DFT results

polar o-phase (Pca21) HfO2 (010) film with 4 layers of metal ions and vacuum on both sides, polar axis c, in-plane lattice relaxed, with areas as cut, bare; one-shot HSE06 on r2SCAN+rVV10 orbitals and geometries (remark: not checked against measurements); surface energy (mean of both faces) 1.88 J/m²; energy relative to the bulk monoclinic (P21/c) phase 845.8 meV per cation; energy of the crystal that it was cut from relative to the bulk monoclinic (P21/c) phase 71.9 meV per cation
polar o-phase (Pca21) Hf0.5Zr0.5O2 (001) film with 3 layers of metal ions and vacuum on both sides, polar axis c, Hf and Zr in alternate planes, with 1 × (OH⁻ added on the positive face and H⁺ added on the negative face) per 26 Å² cell; PBEsol on r2SCAN+rVV10 geometries (remark: not checked against measurements); surface energy (mean of both faces, relative to the crystal and free H2O at 0 K) 1.19 J/m²; energy relative to the bulk monoclinic (P21/c) phase and free H2O at 0 K 711.4 meV per cation; energy of the crystal that it was cut from relative to the bulk monoclinic (P21/c) phase 55.8 meV per cation; energy change from the bare film (per pair of charges put on the faces, taking up H2O, negative if favorable) -3.255 eV